{"formula": "Ba2GeO4", "sg": "Ama2", "case": "cell parameters taken from Sr2GeO4", "xc": "PBE0", "calculated minimum direct band gap [eV]": 6.381}
{"formula": "Gd3ZrO", "sg": "P-4m2", "case": "[001] axis strained uniaxially by -3%", "xc": "DFT (PBEsol)", "density of states within about 0.4 eV of the Fermi energy [states/eV per atom]": 1.049, "highest zone-center phonon frequency of the computed cell [cm-1]": 445.4, "maximum site-projected spin moment [Bohr magnetons]": 6.956, "strain energy Es [meV atom⁻¹]": 5.379, "stress along the uniaxial loading direction (positive for tension) [GPa]": -2.762}
{"formula": "LiYSe2", "sg": "I41/amd", "case": "cell parameters taken from LiYS2", "xc": "DFT (PBEsol)", "lowest optical-branch frequency at the BZ center (negative for an imaginary mode) [cm-1]": 71.88}
{"formula": "Ta3Mo5", "sg": "P4/mmm", "xc": "DFT (PBEsol)", "lowest optical-branch frequency at the BZ center (negative for an imaginary mode) [cm-1]": 67.15, "e-ph resistivity at 300 K (I ∥ ab) [uOhm cm]": 4.277, "c-axis ρe-ph at 300 K [uOhm cm]": 5.759, "electron-phonon coupling constant λ": 0.230, "electronic mean free path at T = 300 K [nm]": 20.23}
{"formula": "YWO4", "sg": "Cmmm", "case": "under biaxial strain of -3% in the (001) plane", "xc": "AM05", "density of states within about 0.2 eV of the Fermi energy [states/eV per atom]": 0.395}
{"formula": "AcKSe2", "sg": "R-3m", "case": "-3% biaxial strain in the (0001) plane", "xc": "DFT (PBEsol)", "calculated minimum direct band gap [eV]": 2.374}
{"formula": "CaB2C2", "sg": "Pnnm", "xc": "HSE06 hybrid DFT", "D_calc [g/cm³]": 2.601, "avg. NN distance rNN [Å]": 1.778, "a [Å]": 4.618, "b lattice parameter [Å]": 8.415, "unit-cell parameter c [Å]": 2.817, "average nearest-neighbor distance at the 12-coordinate Ca site [Å]": 2.647}
{"formula": "ordered AgAlSe0.5S1.5", "sg": "C2", "xc": "TPSSh", "calculated band gap [eV]": 2.64}
{"formula": "IrPd2Al4", "sg": "Cmmm", "xc": "DFT (PBEsol)", "electrical resistivity at 300 K [uOhm cm]": 11.1}
{"formula": "CoNiCd2", "sg": "P4/mmm", "xc": "optB88-vdW", "remark": "without LO-TO splitting", "highest-frequency Γ mode without LO–TO splitting [cm-1]": 216}
{"formula": "V5Au", "sg": "Cmmm", "xc": "HSE06 hybrid DFT", "ΔHf [eV atom⁻¹]": -0.06}
{"formula": "Al4AsSb3", "sg": "P-4m2", "xc": "DFT (PBEsol)", "C13 [GPa]": 43.46, "C33 [GPa]": 84.52, "C44 [GPa]": 38.80, "Voigt-Reuss-Hill Poisson ratio ν_VRH": 0.274, "Vickers hardness predicted by an empirical model [GPa]": 4.628, "polycrystalline longitudinal elastic wave velocity vl [km s⁻¹]": 4.890}
{"formula": "BaSi2", "sg": "C2/m", "experimental value": "BaSi2 (phase not stated): band gap 1.3 eV (indirect, approximate)", "xc": "r2SCAN meta-GGA", "calculated band gap [eV]": 0.00}
{"formula": "Zr3Sc2Zn", "sg": "P4/mmm", "xc": "HSE06 hybrid DFT", "average volume per atom [Å^3/atom]": 22.2}
{"formula": "AlW2Ti", "sg": "Imm2", "xc": "HSEsol", "density of states within about 0.4 eV of the Fermi energy [states/eV per atom]": 0.459}
{"formula": "BiN2F5", "sg": "Immm", "xc": "HSEsol", "calculated band gap [eV]": 4.36}
{"formula": "RbSbCl3F", "sg": "P1", "xc": "r2SCAN meta-GGA", "average volume per atom [Å^3/atom]": 31.5}
{"formula": "ordered Na0.5Li0.5Cl", "sg": "Amm2", "xc": "r2SCAN meta-GGA", "remark": "doubtful: the cell and its end members may not have kept one structure", "energy relative to the composition-weighted average of LiCl and NaCl in their P63/mmc forms [meV atom⁻¹]": 42.05}
{"formula": "GeTe2", "sg": "Pbcn", "xc": "DFT (PBEsol)", "D_calc [g/cm³]": 6.294, "avg. NN distance rNN [Å]": 2.876, "a [Å]": 5.924, "b lattice parameter [Å]": 7.495, "unit-cell parameter c [Å]": 7.791, "average nearest-neighbor distance at the 3-coordinate Te site [Å]": 2.898}
{"formula": "RbAu", "sg": "Fm-3m", "xc": "vdW-DF-cx", "calculated band gap [eV]": 2.18}
{"formula": "Bi3ScS3Te3", "sg": "Pm", "xc": "r2SCAN+D3(BJ)", "calculated minimum direct band gap [eV]": 1.315}
{"formula": "SrCaMgAsSb", "sg": "Cmc21", "xc": "vdW-DF3-opt2", "average volume per atom [Å^3/atom]": 28.9}
{"formula": "BaScCuTe3", "sg": "P21/m", "xc": "DFT (PBEsol)", "lowest optical-branch frequency at the BZ center (negative for an imaginary mode) [cm-1]": 33.22}
{"formula": "ordered Hg0.5Zn0.5S0.5Se0.5", "sg": "P3m1", "case": "under biaxial strain of +3% in the (0001) plane", "xc": "optPBE-vdW", "strain energy Es [meV atom⁻¹]": 10.62, "direction-averaged in-plane stress σip (positive for tension) [GPa]": 2.219}